Calculated properties

| formula | case | theory | remark | result |
|---|---|---|---|---|
| the reaction Ir(CH2CCH2)(CO)3* → Ir(CO)3* + CH2CCH2* on Si-terminated IrSi(011) (axes b < a < c) | - | r2SCAN+rVV10//rev-vdW-DF2 | the same calculation in rev-vdW-DF2 missed its lab check | barrier height from the adsorbed reactant to the transition state 0.73 eV |
| bond-breaking step MoO₂I* → MoOI* + O* on oxygen-precovered molybdenum (110), 6.2 O nm⁻² | A = 1.12 nm² | rev-vdW-DF2 | this method missed its lab check on clean surfaces' barriers; the layer rearranges into a higher form than its reference, and a lower one may exist | barrier height from the adsorbed reactant to the transition state 0.33 eV; E_TS − E(separately adsorbed products) 1.00 eV |
| the reaction RhCl3* → RhCl2* + Cl* on Al/Rh-terminated RhAl(110) | - | rev-vdW-DF2 | this method missed its lab check; it probably has a faster way to split | barrier height from the adsorbed reactant to the transition state 0.08 eV; apparent activation barrier, referenced to the gas-phase reactant -4.56 eV |
| *CCHC(C)CHO → *CCHC(C)CO + *H over Ru(101̄1) | - | RPBE//rev-vdW-DF2 | - | barrier height from the adsorbed reactant to the transition state 0.93 eV |
| reaction RuO* → Ru* + O* on Ru/Si-terminated CsCl-type RuSi(110) | - | rev-vdW-DF2 | this method missed its lab check | barrier height from the adsorbed reactant to the transition state 0.68 eV |
| SiHCl₂* → SiCl₂* + H* on the Si-terminated tetragonal MoSi₂(112) surface | - | RPBE//rev-vdW-DF2 | - | barrier height from the adsorbed reactant to the transition state 0.68 eV |
| *(CH₃)₃CNH₂ → *(CH₃)₃CNH + *H over W(110) | - | rev-vdW-DF2 | this method missed its lab check | barrier height from the adsorbed reactant to the transition state 0.78 eV; apparent activation barrier, referenced to the gas-phase reactant -0.63 eV |
| *RhH(PF₃)₃ → *Rh(PF₃)₃ + *H over Rh(111) | - | rev-vdW-DF2 | this method missed its lab check | barrier height from the adsorbed reactant to the transition state 0.00 eV |